When CuTaO3 (space group R-3c, no. 167) is calculated with PW91, the volume per atom is 11 A^3/atom.